According to HSE06, the (100) surface of Cu5Al2Si (space group I4/mmm) (7.5 Å film) (remark: doubtful: it includes the strain energy of another functional's geometry) has a γ_surf of 1.2 J m-2.
According to HSE06, the (001) orthorhombic UTcC2 surface (space group #62) (11.0 Å film) (remark: doubtful: it includes the strain energy of another functional's geometry) has a γ_surf of 2.9 J m-2.
According to PET-OMat-S (machine-learned potential), the (110) tetragonal RuNi2Cu2Al5 surface (space group #123) (4.2 Å film) has a γ_surf of 1.5 J m-2.
According to LDA, the (001) tetragonal Ta4Mo surface (space group #139) (8.2 Å film) (remark: doubtful: it includes the strain energy of another functional's geometry) has a γ_surf of 3.4 J m-2.